DFT-LDA predicts that Ag4Pt5Ti3 [Cm] (remark: doubtful: it includes the strain energy of another functional's geometry) has an energy of mixing from Pt2Ag and Ti2Ag in the Cmmm structure of -415.0 meV/atom.